Computed values

A 2D sheet of lutetium oxybromide (parallel-stacked bilayer, Br on top of Br) was studied in vdW-DF-C09, where its binding energy of the two layers equals 0.209 J/m².

MnCoFe2Al8 (P4/mmm, #123) (2/2 superlattice) was studied in HSE06 hybrid DFT, where its magnetic moment equals 0.15 μB/atom.